Calculated properties

At the PBE+U level, Na2CrNiO4 [Imma] shows an E<sub>form</sub> of -1.80 eV/atom.
At the DFT (r2SCAN) level, WMoGeSi3 [Cm] shows a cell volume per atom of 13.8 Å^3/atom.